We ran r2SCAN on C14 MoBe₂ (P6₃/mmc) and found that its Be–Be nearest-neighbor distance is 2.18 Å and its shortest Mo–Be bond length is 2.60 Å. When PtCu₅Ga₂ (Pbam) is calculated with r2SCAN, the Cu–Cu nearest-neighbor distance is 2.54 Å, the shortest Cu–Ga bond length is 2.56 Å and the shortest Pt–Ga bond length is 2.59 Å. When CoNi₂Cu (R3m) is calculated with r2SCAN, the shortest Co–Ni bond length is 2.45 Å, the Cu–Cu nearest-neighbor distance is 2.47 Å and the Ni–Ni nearest-neighbor distance is 2.47 Å. We ran r²SCAN+rVV10 on Rb₃Sr₂PaTe₆ (C2/m) and found that its shortest Pa–Te bond length is 3.03 Å, its shortest Sr–Te bond length is 3.32 Å and its shortest Rb–Te bond length is 3.58 Å. We ran r²SCAN+rVV10 on C₇H₇CoNO₆ (C2/c) and found that its shortest H–O bond length is 0.98 Å, its shortest H–C bond length is 1.08 Å, its shortest C–O bond length is 1.26 Å, its shortest N–C bond length is 1.34 Å, its C–C nearest-neighbor distance is 1.39 Å and its shortest Co–O bond length is 2.07 Å. When YRh₂Ge (P6₃/mmc) is calculated with r2SCAN, the shortest Rh–Ge bond length is 2.47 Å, the shortest Y–Rh bond length is 3.03 Å and the shortest Y–Ge bond length is 3.20 Å. We ran r²SCAN+rVV10 on C₁₆H₂₂Cl₂N₂O₆PdS₂ (P1̄) and found that its shortest H–O bond length is 1.04 Å, its shortest H–C bond length is 1.08 Å, its shortest C–O bond length is 1.22 Å, its shortest N–C bond length is 1.34 Å, its C–C nearest-neighbor distance is 1.38 Å and its shortest O–S bond length is 1.53 Å. When Na2ThUN4 (P2/m) is calculated with r2SCAN, the shortest U–N bond length is 2.11 Å, the shortest Th–N bond length is 2.42 Å and the shortest Na–N bond length is 2.63 Å. We ran r2SCAN on HfPdAgAl (F4̄3m) and found that its shortest Hf–Ag bond length is 2.80 Å, its shortest Hf–Pd bond length is 2.80 Å and its shortest Pd–Al bond length is 2.80 Å. We ran r2SCAN on La₂RuGa₂Ge₄ (I4/mmm) and found that its shortest Ru–Ge bond length is 2.53 Å, its shortest Ru–Ga bond length is 2.55 Å and its shortest La–Ge bond length is 3.18 Å. When Zr5TiIr6 (C2/m) is calculated with r2SCAN, the shortest Ti–Ir bond length is 2.65 Å and the shortest Zr–Ir bond length is 2.69 Å. When K₆IBr₅ (C2/m) is calculated with r²SCAN+rVV10, the shortest K–Br bond length is 3.21 Å and the shortest K–I bond length is 3.41 Å. When La₄Pt₃Si (Pmm2) is calculated with r2SCAN, the shortest Pt–Si bond length is 2.74 Å, the Pt–Pt nearest-neighbor distance is 3.01 Å and the shortest La–Pt bond length is 3.05 Å. When CaRhF₆ (C2/m) is calculated with r2SCAN, the shortest Rh–F bond length is 1.89 Å and the shortest Ca–F bond length is 2.23 Å. When Na₃NiRh₃S₈ (R3̄m) is calculated with r2SCAN, the shortest Ni–S bond length is 2.30 Å, the shortest Rh–S bond length is 2.38 Å and the shortest Na–S bond length is 2.84 Å. When Mn₃Ir₅ (Cmmm) is calculated with r2SCAN, the shortest Mn–Ir bond length is 2.66 Å and the Ir–Ir nearest-neighbor distance is 2.68 Å. We ran r2SCAN on Rb₂CaHgF₆ (Fm3̄m) and found that its shortest Ca–F bond length is 2.21 Å, its shortest Hg–F bond length is 2.28 Å and its shortest Rb–F bond length is 3.18 Å. When Ca₅Cu₂Cd (I4/mcm) is calculated with r2SCAN, the Cu–Cu nearest-neighbor distance is 2.47 Å, the shortest Ca–Cu bond length is 3.05 Å and the shortest Ca–Cd bond length is 3.35 Å. When PtCu₁₅Zn₄ (P4/mmm) is calculated with r2SCAN, the shortest Cu–Zn bond length is 2.54 Å, the Cu–Cu nearest-neighbor distance is 2.55 Å and the shortest Pt–Cu bond length is 2.58 Å. When Rb₄Co₂S₅ (P1̄) is calculated with r²SCAN+rVV10, the shortest Co–S bond length is 2.16 Å and the shortest Rb–S bond length is 3.14 Å. When Au₃HfTe₄ (P4̄3m) is calculated with r²SCAN+rVV10, the shortest Au–Te bond length is 2.73 Å and the shortest Hf–Te bond length is 2.84 Å. We ran r2SCAN on V₄ZnC₂P (P6̄m2) and found that its shortest V–C bond length is 2.00 Å, its shortest V–P bond length is 2.38 Å and its shortest V–Zn bond length is 2.73 Å. When Ca8BiSb5 (I-4) is calculated with r²SCAN+rVV10, the shortest Ca–Sb bond length is 3.16 Å and the shortest Ca–Bi bond length is 3.22 Å. When La5Pb3As (P63/mcm) is calculated with r2SCAN, the shortest La–As bond length is 2.98 Å and the shortest La–Pb bond length is 3.39 Å.